Simulation summary

Crystal; Space group; System; Theory; Remark; Result
substitutional K on the Ta site in amorphous Ta4N; -; avg. over sites; r²SCAN; "not checked against measurements; a learned potential made the glass"; formation energy of the substitutional atom, bulk K and Ta references 5.27 eV
the reaction CH3OH* → CH2OH* + H* on Ir(111) precovered with 2.5 Me-amd per nm²; -; 1.61 nm² cell, Me-amd: N,N'-dimethylacetamidinate; harmonic transition-state theory on r2SCAN+rVV10//rev-vdW-DF2; the same calculation in rev-vdW-DF2 missed its lab check on clean surfaces' barriers; "log10(kf/s⁻¹) at 200 °C 5.6; log10(kf/s⁻¹) at 300 °C 6.7; log10(kf/s⁻¹) at 400 °C 7.5; common logarithm of the rate constant of the back reaction in s⁻¹ per site, at 300 °C and unit coverages 5.6; log10 of the reactive uptake coefficient at 300 °C, excluding site blocking by the layer -2.6"
amorphous oxide of In and Ga in the atomic ratio 1:2; -; "O atom (bonded to 2 In and 1 Ga; 3.19 Å from the defect) at an O vacancy (charge 0; the missing O was bonded to 3 In and 1 Ga; nearest metals In at 1.7 Å, Ga at 2.1 Å, In at 2.3 Å, In at 2.4 Å and Ga at 3.0 Å)"; LAK on r2SCAN geometries; "such values missed their lab check; a learned potential made the glass"; ¹⁷O quadrupolar coupling constant C_Q 4.08 MHz
α-Al2O3; -; Cl_{O}–Ge_{Al} pair, charge +1, spin 1/2, about C1 symmetry, nucleus: Ge with 5 O at 1.83 to 2.21 Å and 1 Cl at 2.38 Å, part of the defect and with the most spin; DD-PBE0 on HSE06 geometries; this charge is never the stable one; "nuclear quadrupole coupling constant CQ of ⁷³Ge 37.6 MHz; site spin magnetisation (Voronoi-cell integration) 0.391 electrons"
HCl-covered tetragonal SrTiO3(001), SrO-terminated, at 5.0 HCl per nm², starting from the bare surface; -; 1.21 nm² surface cell; r2SCAN+rVV10; a rebuilt layer, which a real surface needn't reach; "q_H from Bader charge analysis, averaged over added H with 1 O in the first coordination shell 0.58 e; average H-O distance for added H with 1 bonded O neighbors 0.975 Å"
a Si dangling bond (backed by two O and one Si) near the interface of SiO2 on Si0.75Ge0.25(110) strained to Si; -; 1.4 Å into the amorphous SiO2 from interface 1, total charge 0, reaction: Si-H + HCl → Si-Cl + H2; RPBE; "one path at one site in one model; not checked against measurements"; "initial-state energy EIS referenced to the isolated neutral passivated dangling bond and HCl(g) 1.12 eV; transition-state energy relative to the isolated neutral passivated site and gas-phase HCl 2.39 eV; reaction energy at infinite separation of reactants and products 0.12 eV"
α-Ga2O3; R-3c; Mn on Ga's site, charge +1, 3 unpaired electrons, no free-carrier scattering, 1e20 defects/cm³, averaged over directions; HSE06 (partly with r2SCAN force constants) + T-matrix and Boltzmann transport; "the same calculation in r2SCAN missed its lab check on dopants that give free carriers; the defect's scattering is probably a little low; leaves out scattering by the defect's spin or reorientation"; "relative lowering of the 300 K lattice thermal conductivity 3.6 %; additional thermal resistivity at room temperature 2.6 m K/kW"
reaction SiHCl3* → SiHCl2* + Cl* on Si-terminated PtSi(011) (axes b < a < c) precovered with 3.8 CH2CHCH2 per nm²; -; surface cell area 1.58 nm²; harmonic transition-state theory on rev-vdW-DF2; "this method missed its lab check on clean surfaces' barriers; the barrier may be too high, as the path starts above the reactants' lowest state; the layer rearranges into a higher form than its reference, and a lower one may exist; DFT didn't follow the whole path"; "log10(kf/s⁻¹) at 200 °C -4.6; log10(kf/s⁻¹) at 300 °C -1.8; log10(kf/s⁻¹) at 400 °C 0.1; common logarithm of the rate constant of the back reaction in s⁻¹ per site, at 300 °C and unit coverages -8.2; log10 of the reactive uptake coefficient at 300 °C, excluding site blocking by the layer -14.5"
quartz (SiO2); P3221; Ge_{Si}–Na_{i} pair, overall spin moment 1 μB when the defect charge is 0, 0 μB when it is -1, metastable arrangement when it is -1; HSE; one charge is never the lowest (negative U); "ΔQ (0/-1) 3.23 amu^½ Å; maximum ionic displacement between the 0 and -1 charge states 0.37 Å"
elementary step Ru(cyclo[CCHCHCHCH])(ads) → Ru(ads) + cyclo[CCHCHCHCH](ads) on the Ru(10-11) surface; -; -; harmonic transition-state theory on RPBE//rev-vdW-DF2; an adsorbate's ring lies on the surface, and has nearly left its metal; "log10(kf/s⁻¹) at 200 °C 6.4; log10(kf/s⁻¹) at 300 °C 7.6; log10(kf/s⁻¹) at 400 °C 8.4"
selenium vacancy near the interface of h-BN on monolayer WSe2; -; 1.6 Å into monolayer WSe2 from interface 2, site bonded to 3 W; HSE06+D3(BJ); "one site in one model; includes a wider rearrangement of the stack; not converged with the cell's size; this method missed its lab check"; ΔQ (0/-1) 2.4 amu^½ Å
breaking of the silicon-silicon bond in Si(SiH3)F2-SiH3 (a molecular model of silicon) by the F⁻ ion in water; -; no added explicit water, 1 mol L⁻¹ etchant, associative reaction path; ωB97M-V/SMD//B3LYP-D4; "this method missed its lab check; no saddle was found, so a constrained structure stands in for it; with so few waters the separated reactants lie too high, so the etchant seems too reactive"; "activation free energy from the separated reactants to the first transition state (Si–F bond formation) at 25 °C 17.1 kJ mol⁻¹; G_rel of the second TS (Si–Si bond rupture, 25 °C, zero at the isolated reactants) -27.6 kJ mol⁻¹"
Al in place of Si at the coincidence heterointerface of tetragonal MoSi2(110) and O-terminated trigonal α-quartz SiO2(0001); -; area per solute 1.59 nm², supercell with 9:7 surface cells, rotation angle 19°, in-plane strains in SiO2 of 4.4% and 4%; RPBE; "the same calculation in r2SCAN missed its lab check; an idealized interface, with no sites tried inside the SiO2; the partner has distorted; the conductor would break within itself first; the fracture surfaces are metastable; the bare oxygen-rich face may have a lower form"; solute-induced change in the work of separation per solute atom in the Rice-Wang model, solute on the MoSi2 side after fracture (negative = embrittling) 0.61 eV
amorphous HfO2 bearing 6.7 OH groups per square nanometer; -; "Cl atom (bonded to W; accepting an H bond from O; one of 5 alike) of intact adsorbed WCl6, adsorbate coverage of 0.84 per nm²"; r2SCAN ΔSCF on r2SCAN+rVV10 geometries; "not checked against measurements; one small patch, and a learned potential made the glass; at best metastable, as a reacted form is lower; a bond of the surface opens"; "Cl 2p3/2 XPS chemical shift referenced to the Cl atom bonded to W in the free WCl6 molecule -3.04 eV; initial-state component of the Cl 2p3/2 binding energy shift with respect to Cl bound to W in gaseous WCl6 -2.32 eV; Cl 2p3/2 BE shift due to final-state effects, referenced to Cl bound to W in WCl6 vapor -0.72 eV"
C; Fd-3m; Sn on C's site next to a vacancy of C, charge +1, spin 1/2, about C2h symmetry, nucleus: Sn with 6 C at 2.09 to 2.10 Å, part of the defect, 2.09 Å from the atom with the most spin; HSE; the isotropic part lacks core polarization; "smallest-magnitude ¹¹⁹Sn A-tensor principal component 1104 MHz; intermediate-magnitude principal component of the tin-119 hyperfine interaction 1156 MHz; principal ¹¹⁹Sn hyperfine coupling constant of largest magnitude 1164 MHz"
wurtzite BeO; P63mc; B on Be's site next to F on O's site, in its lowest form at each charge; HSE; not checked against measurements; "lowest eigenvalue of the elastic dipole tensor in charge state 0 (positive for lattice expansion) -1.4 eV; intermediate principal elastic dipole component, charge 0 (sign convention: positive = expansive) 4.0 eV; maximum eigenvalue of the elastic dipole tensor Pij for q = 0 (positive = expansive) 19.8 eV"